compound  theory  remark  relative energy vs. the P6̄m2 polymorph [meV per atom]
w-BN  MACE-MPA-0 (machine-learned potential)  doubtful: it includes the strain energy of another functional's geometry  86.31